Simulation summary

According to r2SCAN, BaPd₄Ge₄ [#87] has a mean Bader charge (Ba) of 1.31 e, a mean Bader charge (Pd) of -0.47 e and a mean Bader charge (Ge) of 0.14 e.
According to r2SCAN, Sr₂Pt₃SnGe₄ [#115] has a mean Bader charge (Sr) of 1.41 e, a mean Bader charge (Pt) of -1.16 e, a mean Bader charge (Sn) of 0.26 e and a mean Bader charge (Ge) of 0.10 e.
At the r2SCAN level, LaAu₅Si₂ [#71] shows a mean Bader charge (La) of 1.75 e, a mean Bader charge (Au) of -0.65 e and a mean Bader charge (Si) of 0.76 e.
At the r2SCAN level, V2MnIr [F-43m] shows a mean Bader charge (V) of 0.85 e, a mean Bader charge (Mn) of 0.40 e and a mean Bader charge (Ir) of -2.09 e.
According to r2SCAN, La3IrPt2Sn3 [P-62m] has a mean Bader charge (La) of 1.52 e, a mean Bader charge (Ir) of -1.46 e, a mean Bader charge (Pt) of -1.56 e and a mean Bader charge (Sn) of 0.01 e.
According to r2SCAN, Ti₄VIr₅ [#47] has a mean Bader charge (Ti) of 1.53 e, a mean Bader charge (V) of 1.25 e and a mean Bader charge (Ir) of -1.47 e.
According to r2SCAN, Tm₅In₃ [#193] has a mean Bader charge (Tm) of 1.22 e and a mean Bader charge (In) of -2.03 e.
According to r²SCAN+rVV10, C₈H₂₀CdI₄N₂ [#13] has a mean Bader charge (N) of -1.04 e, a mean Bader charge (H) of 0.09 e, a mean Bader charge (Cd) of 0.80 e, a mean Bader charge (C) of 0.23 e and a mean Bader charge (I) of -0.58 e.
According to r2SCAN, MgAu₂ZnGa [#156] has a mean Bader charge (Mg) of 1.62 e, a mean Bader charge (Au) of -1.28 e, a mean Bader charge (Zn) of 0.45 e and a mean Bader charge (Ga) of 0.48 e.
According to r2SCAN, Sr₂Cu(SeO₃)₃ [#2] has a mean Bader charge (Sr) of 1.70 e, a mean Bader charge (Cu) of 1.24 e, a mean Bader charge (Se) of 2.02 e and a mean Bader charge (O) of -1.19 e.
According to r²SCAN+U+rVV10, TlCaVBr6 [C2/c] has a mean Bader charge (Tl) of 0.73 e, a mean Bader charge (Ca) of 1.56 e, a mean Bader charge (V) of 1.65 e and a mean Bader charge (Br) of -0.66 e.
According to r²SCAN+rVV10, PuBr₃F [#1] has a mean Bader charge (Pu) of 2.22 e, a mean Bader charge (Br) of -0.51 e and a mean Bader charge (F) of -0.69 e.
According to r2SCAN, MgHf5Ru6 [Immm] has a mean Bader charge (Mg) of 1.59 e, a mean Bader charge (Hf) of 1.55 e and a mean Bader charge (Ru) of -1.56 e.
At the r2SCAN level, Y5Cu2Ga [I4/mcm] shows a mean Bader charge (Y) of 1.29 e, a mean Bader charge (Cu) of -1.94 e and a mean Bader charge (Ga) of -2.45 e.
According to r2SCAN, Y6RuIr5 [Immm] has a mean Bader charge (Y) of 1.67 e, a mean Bader charge (Ru) of -1.28 e and a mean Bader charge (Ir) of -1.74 e.
According to r2SCAN, orthorhombic praseodymium orthogallate has a mean Bader charge (Pr) of 2.22 e, a mean Bader charge (Ga) of 2.00 e and a mean Bader charge (O) of -1.41 e.